Fe<sub>2</sub>Mg<sub>4</sub>NbRh<sub>8</sub>Zr (space group #139) by r2SCAN meta-GGA → magnetic moment 0.6 μB/atom
TaTi2Se6 (space group C2/m), on the lattice of TaSn2Se6 by rVV10 → magnetic moment 0.1 μB/atom
Ir3Fe3Cu2 (space group Cmmm), -1.2% biaxial strain in the (001) plane by r2SCAN meta-GGA → magnetic moment 1.4 μB/atom
NiWO4 (space group P2/c), +4.5% uniaxial strain along [010] by SCAN → magnetic moment 0.3 μB/atom
MnAlO3 (space group R-3) by HSE06 hybrid DFT (remark: not the ground state) → magnetic moment 0.8 μB/atom
O<sub>4</sub>TaV (space group #31), constrained to the TaNbO<sub>4</sub> lattice by SCAN → magnetic moment 0.3 μB/atom
HfMn<sub>2</sub>Ni<sub>9</sub> (space group #139), 67% unlike-species pairs, I4/mmm ordering by r2SCAN meta-GGA → magnetic moment 0.9 μB/atom
Ir3Co (space group Imm2), spins up-up-down by DFT-LDA → magnetic moment 0.1 μB/atom
FePd<sub>2</sub>Zn (space group #139), ↑↑↓↓ by DFT (PBEsol) → magnetic moment 0.0 μB/atom
Cs<sub>2</sub>F<sub>5</sub>Mn (space group #123), +0.5% biaxial strain parallel to (001) by B1WC (remark: not the ground state) → magnetic moment 0.5 μB/atom
Fe<sub>3</sub>Ga<sub>4</sub>Ru (space group #123) by DFT (PBEsol) → magnetic moment 0.3 μB/atom
TiNiCo2 (space group P4/mmm), at 2.5 GPa by SCAN (remark: doubtful) → magnetic moment 0.5 μB/atom
Al<sub>6</sub>Co<sub>3</sub>Ni (space group #38) by DFT (PBEsol) → magnetic moment 0.1 μB/atom
Np<sub>2</sub>Te<sub>5</sub> (space group #137) by r2SCAN meta-GGA (remark: doubtful: the k-mesh, or the interpolation on it, may be too coarse) → magnetic moment 0.9 μB/atom
C<sub>2</sub>CuN<sub>2</sub>Se<sub>2</sub> (space group #12), external pressure of 1 GPa by HSE06+D3(BJ) (remark: doubtful) → magnetic moment 0.1 μB/atom
rubidium cobalt fluoride (space group #123) by r2SCAN meta-GGA → magnetic moment 0.0 μB/atom
manganese iodide (space group #12), constrained to the MnAt<sub>2</sub> lattice by rVV10 → magnetic moment 0.0 μB/atom
La<sub>2</sub>NiO<sub>6</sub>V (space group #148), external pressure of 3 GPa by HSE06 hybrid DFT → magnetic moment 0.1 μB/atom
F<sub>6</sub>MoZn (space group #123), 33% unlike-species pairs, P4/mmm ordering by DFT-LDA → magnetic moment 0.2 μB/atom
Ga2CrTeO8 (space group Cmmm), +2.4% biaxial strain in the (001) plane, other dimensions held by LAK → magnetic moment 0.2 μB/atom
AlMn<sub>3</sub>Ta<sub>2</sub> (space group #65) by r2SCAN meta-GGA (remark: doubtful: the run may have ended in a false, metastable or unconverged electronic or spin state) → magnetic moment 0.8 μB/atom
LaO<sub>6</sub>OsRa<sub>2</sub> (space group #225), +2% biaxial strain parallel to (001) by HSE06 hybrid DFT → magnetic moment 0.3 μB/atom
Li2US3 (space group C2/m) by rMS-RPBEl → magnetic moment 0.3 μB/atom
TiVPb2S8 (space group P-3m1), on the lattice of TiVSn2S8 by r2SCAN meta-GGA → magnetic moment 0.1 μB/atom